| crystal | space group | system | method | remark | result |
|---|---|---|---|---|---|
| Ca$_{3}$Lu$_{4}$O$_{9}$ | R3, no. 146 | - | r2SCAN+rVV10 | - | shear modulus 55 GPa; Young's modulus 145 GPa |
| NbWS$_{4}$ | Pm, no. 6 | - | rev-vdW-DF2 | - | barrier to sliding 1.99 meV/Å²; barrier to sliding, at the harder gap if there are two 1.99 meV/Å² |
| Magnéli phase V$_{5}$O$_{9}$ | - | - | r2SCAN+rVV10 | - | bulk modulus 219 GPa |
| MgMnZr$_{2}$O$_{6}$ | R3, no. 146 | - | r2SCAN+U | - | theoretical band gap 3.7 eV |
| lead diselenide | I4/mcm, no. 140 | - | r2SCAN+rVV10 | - | shear modulus 22 GPa; Young's modulus 59 GPa |
| YMoO3 | Pnma | - | r2SCAN+U | - | energy of a vacancy of O in a face 4.51 eV |
| CaCu5-type SrCu$_{5}$ | - | - | r²SCAN | - | density 7.16 g/cm³; energy above competing phases 0 meV/atom; cohesive energy 3.59 eV/atom; states at Fermi level 0.47 per eV per atom |
| La$_{3}$Zn$_{2}$Ga$_{9}$(123) surface | Immm, no. 71 | - | r²SCAN | - | work function 3.8 eV |
| V$_{5}$GeSi$_{2}$(110) surface | I4/mcm, no. 140 | - | r²SCAN | - | surface energy 2.5 J/m² |
| CsGaP(20-1) surface | C2/m, no. 12 | - | r2SCAN+rVV10 | - | work function 1.7 eV |
| Lu$_{2}$MoO$_{6}$ | C2/c, no. 15 | - | r²SCAN | - | elongation of the equilibrium shape 1.23; flatness of the equilibrium shape 1.1; share of the equilibrium shape on its main form of face 35 %; mean surface energy of the equilibrium shape 0.96 J/m²; formation energy of a 5 nm particle -3.067 eV per atom; sphericity of the equilibrium shape 0.913 |
| PbSb2O6-type calcium metaantimonate(0001) surface | - | - | r²SCAN | - | ionization potential 5.7 eV |
| ZrTi$_{3}$(10-11) surface | P6$_{3}$/mmc, no. 194 | - | GGA-PBEsol | - | surface energy 2.1 J/m² |
| YRhO$_{3}$ | Pnma, no. 62 | - | r2SCAN, harmonic | - | lowest optical phonon at Γ (negative if imaginary) by r2SCAN 72 cm⁻¹; highest phonon at Γ without the LO shift by r2SCAN 618 cm⁻¹; lowest phonon among the waves that double the cell (negative if imaginary) by r2SCAN 58 cm⁻¹; most imaginary phonon (negative, or 0 if there is none) by r2SCAN 0 cm⁻¹; top of the phonon spectrum by r2SCAN 655 cm⁻¹; mean phonon frequency by r2SCAN 352 cm⁻¹ |
| Zr$_{8}$C$_{3}$N$_{4}$ | R-3m, no. 166 | - | r²SCAN | - | net magnetic moment 0.0 μB per atom |
| Mg$_{15}$HgTa$_{8}$N$_{24}$(010) surface | P1, no. 1 | - | r²SCAN | - | surface energy 1.2 J/m² |
| Li$_{2}$SnTeO$_{6}$(100) surface | Pnn2, no. 34 | - | r²SCAN | - | semilocal electron affinity 5.16 eV; semilocal ionisation energy 8.24 eV |
| MgNi$_{3}$Rh$_{3}$P$_{4}$ | P-6m2, no. 187 | - | r²SCAN | - | density 7.49 g/cm³; energy above competing phases 34 meV/atom; cohesive energy 4.83 eV/atom; states at Fermi level 0.39 per eV per atom |
| Ca$_{2}$BiCrO$_{6}$ | Cmc2$_{1}$, no. 36 | - | r2SCAN+rVV10 | - | formation energy -2.5 eV per atom |
| Ho$_{3}$SbO$_{7}$ | Cmcm, no. 63 | - | r²SCAN | 4f moments left out | net magnetic moment 0.0 μB per atom |
| HgZn2Te3 | Cc | gap: HSE06, wavelength: 589, thickness: 500 | r2SCAN+rVV10 with independent particles and HSE06's gap, at long wavelengths | - | long-wave refractive index by independent particles 2.94; long-wave birefringence by independent particles 0.035 |
| V$_{2}$Pd$_{5}$Pt$_{5}$ | C2/m, no. 12 | - | r2SCAN+rVV10 | - | largest atomic moment 1.12 μB; magnetisation 0.00 T; size of the spin polarisation at Fermi level 0.00 %; lead of parallel spins over the best other order -17 meV per magnetic atom |
| Ba$_{4}$SbAsO(110) surface | I4mm, no. 107 | - | r2SCAN+rVV10 | may be polar | surface energy 1.0 J/m² |
| Ti$_{5}$NbC$_{3}$ | C2/m, no. 12 | - | r²SCAN | - | density 5.09 g/cm³; energy above competing phases 63 meV/atom; cohesive energy 6.54 eV/atom; states at Fermi level 0.76 per eV per atom |
| Si$_{2}$BP(111) surface | I-42d, no. 122 | - | r²SCAN | may be polar | surface energy 1.9 J/m² |
| NaLiAg$_{2}$Ge$_{2}$(011) surface | Imm2, no. 44 | - | r²SCAN | on the LiGe side of (011), next to Ge | energy of H2's fragments side by side in r2SCAN -0.32 eV |
| magnesium orthotellurate(11-20) surface | R-3, no. 148 | - | HSE06, as a correction to r2SCAN+rVV10 | about 0.6 eV more on a face of like energy | ionisation energy by HSE06 6.89 eV; electron affinity by HSE06 at the most stable face 1.66 eV |
| Ni$_{3}$Si$_{4}$(211) surface | Pnma, no. 62 | non-spin-polarized | r²SCAN | - | surface energy 1.3 J/m² |
| Cd4Se3S | Pmn21 | - | r2SCAN+rVV10 | - | binding energy of a hydrogen-like donor 18.1 meV; orbital radius of a hydrogen-like donor 42.1 Å; static permittivity that screens a point charge 9.4 |
| Fe4Al3Ge | P4/mmm | (110) surface | r²SCAN | - | surface energy 1.3 J/m² |
| Ba4Hf3TiO12 | Im-3m | - | HSE | - | theoretical band gap 4.3 eV |
| La$_{4}$NiSi$_{5}$O$_{18}$ | Pm, no. 6 | - | HSE | - | theoretical least direct gap 1.56 eV |